amorphous InGaZnO4, O atom (bonded to 2 In, 1 Ga and 1 Zn; 2.80 Å from the defect) at interstitial H (charge -1; as H on metal; nearest metals In at 1.9 Å, In at 1.9 Å, Ga at 2.8 Å, Ga at 2.8 Å and Zn at 3.2 Å); HSE06 on r2SCAN geometries (remark: such values missed their lab check; a learned potential made the glass; usually not the lowest form at this charge; includes a lasting rearrangement of the glass); quadrupole coupling C_Q of ¹⁷O: -2.39 MHz